First-principles data

Crystal & Space group & System & Method & Remark & Result \\
\hline
YSc4 & I4/m & (110) surface, 10.4 Å film & TM & doubtful: it includes the strain energy of another functional's geometry & specific surface energy 1.49 J m⁻² \\
(110) Zr$_{3}$GaN surface & Cmcm & d$_{slab}$ = 6.4 Å & r2SCAN & - & specific surface energy 2.13 J m⁻² \\
Ag5SnSe6 & C2/m & (010) surface, 17.3 Å film & LDA & doubtful: it includes the strain energy of another functional's geometry & specific surface energy 0.66 J m⁻² \\
Nb6MoCr & I4/mmm & - & SevenNet-0 (machine-learned potential) & without LO-TO splitting & highest optical phonon frequency at Γ 182 cm-1 \\